DFT results

| formula | symmetry | theory | remark | result | experimental value |
|---|---|---|---|---|---|
| C₄H₆O₆Zn | P2₁/c, #14 | r²SCAN+rVV10 | - | electron occupation of the 2p subshell per oxygen atom 4.9; occupied O 2p band centre relative to the VBM -3.43 eV | - |
| intermetallic Ca₅Au₆In | Immm, #71 | r²SCAN | - | ħω_p (intraband, unscreened) 4.16 eV; minimum unscreened plasma energy over polarizations 3.69 eV; position of the lowest plasmon resonance 11.09 eV; quasi-static Q_LSPR (−ε1/ε2) at 633 nm 1.1; solar absorptance of an opaque sample 29 %; visible transmittance T_vis at a film thickness of 10 nm 42 % | - |
| ReNClF₅ | P2₁/m, #11 | r²SCAN+rVV10 | - | first-order pressure coefficient of the electronic gap -93.7 meV/GPa; calculated dE_g/d ln V 1.26 eV; calculated aV (lowest direct gap) 1.21 eV; bulk modulus B 13.5 GPa | - |
| Rh₆Zn₅Ge (rhodium zinc germanide) | Cmmm, #65 | r²SCAN | - | C44 109 GPa; C55 108 GPa; C66 64.3 GPa | - |
| BaTe | P63/mmc | r²SCAN+rVV10 | - | energy above hull (E_hull) 79 meV atom⁻¹; atomisation energy per atom 4.40 eV per atom; theoretical density 5.13 g/cm^3; SOC-corrected formation energy -2.029 eV per atom | BaTe (Fm-3m): cohesive energy = 707 kJ/mol (heats of formation), density = 5.13 g/cm³ (298 K); BaTe (NaCl type (B1), Fm-3m): formation enthalpy = -1.38 eV/atom (298 K) |
| KZnInCl₄ (potassium zinc indium chloride) | P2₁/m, #11 | r²SCAN+rVV10 | - | electron occupation of the 5p subshell per indium atom 0.7; electron occupation of the 3p subshell per chlorine atom 5.6; occupied Cl 3p band centre relative to the VBM -2.34 eV | - |
| Zn₃In₂Se₆ (zinc indium selenide) | R3, #146 | r²SCAN+rVV10 | - | C15 -0.6 GPa | - |
| Li3GdI2Br4 | C2 | r²SCAN+rVV10 shifted to the HSE06 gap | - | static refractive index n(0) 1.87; high-frequency dielectric constant 3.48; refractive index at 589 nm 1.90; long-wavelength refractive-index anisotropy 0.046; optical birefringence at 589 nm 0.054; Abbe number Vd 33 | - |
| VRh4Pt3 | I4/mmm | r²SCAN | - | vanadium 3d density of states at the Fermi energy per eV per vanadium atom 0.39; rhodium 4d density of states at the Fermi energy per eV per rhodium atom 0.80; platinum 5d density of states at the Fermi energy per eV per platinum atom 0.48 | - |
| Ba₂PtZn₃Ge₄ (barium platinum zinc germanide) | P4̄m2, #115 | r²SCAN | - | mean imaginary part of the interband dielectric function from 800 to 2500 nm 37 | - |
| CaScIn4O8 | R3m | r²SCAN | - | ωp 2.30 eV; Fermi-surface rms average of vF 4.76 ×10⁵ m/s; resistivity–mean free path product (ρλ) 45.8 ×10⁻¹⁶ Ω m²; lowest free-carrier plasma energy 2.28 eV; highest plasma frequency ωp in any direction 2.31 eV; product of bulk resistivity and mean free path (ρ0λ) along the optimal axis 45.4 ×10⁻¹⁶ Ω m² | - |
| VCrMnSi | F-43m | r²SCAN | metallic, and in good metals electrons carry most of the heat | ratio of bulk modulus to shear modulus 1.78; vl 7.55 km/s; transverse sound velocity 4.28 km/s; mean acoustic wave velocity 4.76 km/s; ΘD 623 K; minimum lattice thermal conductivity 1.7 W m-1 K-1 | - |
| Fe₃PtP₄ (iron platinum phosphide) | Pm, #6 | r²SCAN | - | magnetisation μ0M 0.058 T; spin polarisation at the Fermi level 24 % | - |
| Sc₅Ru₆Si (scandium ruthenium silicide) | Immm, #71 | r²SCAN | - | minimum ruthenium–silicon bond distance d_min 2.62 Å; minimum scandium–ruthenium bond distance d_min 2.63 Å | - |
| Pt₂InGe (platinum indium germanide) | Pbcm, #57 | r²SCAN | - | principal component of the electric field gradient at the indium site -8.44 ×10²¹ V/m²; quadrupole asymmetry parameter for indium 0.79; size of the In NMR quadrupolar coupling CQ 158 MHz; max. NQR freq. (In) 24.9 MHz; principal component of the electric field gradient at the germanium site -6.18 ×10²¹ V/m²; quadrupole asymmetry parameter for germanium 0.72 | - |
| intermetallic Sc₆IrZn₃ | P2₁/m, #11 | r²SCAN | - | DOS(EF) (with SOC) 0.60 per eV per atom; binding energy per atom relative to free atoms (SOC included) 3.95 eV per atom | - |